Compound & Case & Theory & Remark & Lower limit of lg(r_TiN(100)/r_SiO2) at 150 °C & Lower limit of lg(r_TiN(100)/r_SiO2) at 250 °C & Upper-bound log10 uptake-rate ratio TiN(100)/SiO2 at 150 °C & Upper-bound log10 uptake-rate ratio TiN(100)/SiO2 at 250 °C \\
\hline
bare TiN(100) versus amorphous SiO2 with 4.1 OH per nm² & initial uptake of (2,4-dimethylpentadienyl)(ethylcyclopentadienyl)ruthenium after the inhibitor bis(dimethylamino)dimethylsilane (100 Pa; a layer with a one-molecule gap in each cell wherever it stays), partial pressure of the precursor: 10 Pa & transition-state theory on rev-vdW-DF2//r2SCAN+rVV10 (no better than guessing on published processes) & this method missed its lab check on sticking probabilities; first steps on ideal surfaces, not a film's selectivity; one patch of a glass that a learned potential made; the limits are for a further step that takes 1 s or no time; the slab has a lower form; this approach missed its lab check on selectivity; uptake on SiO2 is rough; uptake on TiN(100) is rough & 3.3 & 0.0 & 6.6 & 4.1 \\